Simulation summary

Within DFT-PBEsol, NbFeBa₂O₆ (P4/mmm, #123) is found to have a volume of 13.2 Å³ per atom. NbSiBi (P4/nmm) was studied in DFT-r2SCAN, where its elastic constant C33 equals 174.1 GPa, its elastic constant C44 equals 97.50 GPa, its Poisson's ratio (Hill average) equals 0.212, its longitudinal speed of sound in a polycrystal equals 4.992 km/s, its transverse speed of sound in a polycrystal equals 3.019 km/s and its elastic Debye temperature equals 368.7 K. Within DFT-PBE, Lu3Fe4Sn4 (Immm) is found to have a volume of 20.1 Å³ per atom. Within MACE-MPA-0 (machine-learned potential), SrBaO₂ (R3̄m, #166) is found to have a volume of 28.8 Å³ per atom.